RhAl [Pm-3m], Cu migration by the vacancy mechanism, on Rh's site, paired with a vacancy of Rh; optB86b-vdW on r2SCAN geometries (remark: not checked against measurements); binding energy of the solute–vacancy pair (positive values mean binding) 0.07 eV
RuTi [Pm3̄m, no. 221], K diffusion via vacancies, Ti-site substitutional–vacancy pair, vacancy also on the Ti site; RPBE on r2SCAN geometries (remark: not checked against measurements; may not be converged with the cell's size); binding energy of the solute–vacancy pair (positive values mean binding) 0.15 eV
PtAl₂ (platinum dialuminide) [Fm3̄m, no. 225], Au diffusion via vacancies, Al-site substitutional–vacancy pair, vacancy also on the Al site; PBEsol on r2SCAN geometries (remark: not checked against measurements); binding energy of the solute–vacancy pair (positive values mean binding) 0.02 eV
MoN (molybdenum mononitride) [Pnma, no. 62], Mg diffusion via vacancies, on the Mo site, paired with a V_Mo, axes b < c < a; RPBE on r2SCAN geometries (remark: not checked against measurements; the perfect host can distort, which makes this less sure; a structure wasn't relaxed in its final electronic state); binding energy of the solute–vacancy pair (positive values mean binding) 0.36 eV